Computed values

MnNi3 (I4/mmm), (100) surface, 3.5 Å film
functional: GGA-PBEsol
remark: not the ground state
work function: 4.57 eV

Y₂CuSe (P2₁/m, no. 11), neutral vacant Se site, relative to the pure elements, supercell of 32 atoms
functional: HSE
remark: doubtful: it includes the strain energy of another functional's geometry
formation energy: 4.44 eV

Ti₄Pt₃ (R3̄, no. 148)
functional: HSE
density of states within about 0.4 eV of the Fermi level: 0.666 states/eV per atom

La2Au4Ga3Si (C222), Cd substituting for Au (site 1 of 3), 1 in 12
functional: PET-OMat-S (machine-learned potential)
substitution energy: 0.57 eV